Mo2IrCu2Pt3 [Pmm2] | r2SCAN meta-GGA | volume per atom: 14.4 Å³/atom
triclinic CuLu<sub>3</sub>O<sub>6</sub> [P-1], +1.5% [010] uniaxial strain | GGA-PBEsol | volume per atom: 12.2 Å³/atom